## interstitial H in non-crystalline In-La oxide of metal ratio In:La = 5:1
HISS results
remark: a learned potential made the glass; not checked against measurements; leaves out levels buried in the valence band; some of its traps are shallow in r2SCAN, and may ionise in a larger cell
standard deviation over sites of the filled Kohn-Sham defect level (charge -1, as a hydroxyl beside two trapped electrons): 0.39 eV